- orthorhombic Na2PRb (space group Pmmn, #59): PET-OMAD-S (machine-learned potential) shear modulus (Hill average) 9.06 GPa, Young's modulus (Hill average) 22.83 GPa, Poisson's ratio (Hill average) 0.261, longitudinal speed of sound in a polycrystal 3.492 km/s, transverse speed of sound in a polycrystal 1.987 km/s, elastic Debye temperature 213.1 K
- tetragonal Al4HfTi2 (space group I4/mmm, #139): PET-MAD-S 1.6 (machine-learned potential) shear modulus (Hill average) 71.92 GPa, Young's modulus (Hill average) 176.4 GPa, elastic constant C11 203.4 GPa, elastic constant C12 89.89 GPa, elastic constant C13 63.00 GPa, elastic constant C33 148.3 GPa
- rhombohedral AlIn2N5Sc2 (space group R3m, #160): PET-OMAD-S+D3(BJ) (machine-learned potential) shear modulus (Hill average) 117.8 GPa, Young's modulus (Hill average) 298.4 GPa, elastic constant C11 387.1 GPa, elastic constant C12 136.2 GPa, elastic constant C13 115.0 GPa, elastic constant C33 407.7 GPa
- tetragonal BaLa2RuY (space group P4/mmm, #123): MACE-MPA-0 (machine-learned potential) shear modulus (Hill average) 17.36 GPa, Young's modulus (Hill average) 45.93 GPa, elastic constant C11 70.59 GPa, elastic constant C12 29.30 GPa, elastic constant C13 27.78 GPa, elastic constant C33 77.21 GPa